DFT results

- RuGa2 (Fddd), +1% biaxial strain in the (001) plane, other dimensions held: QSGW calculated electronic band gap 0.59 eV; vs measured: unstrained RuGa2 (Fddd): optical gap = 0.85 eV (300 K, direct)
- LiAlSe2 (I-42d): SevenNet-0 (machine-learned potential) mean atomic volume 24.0 Å3/atom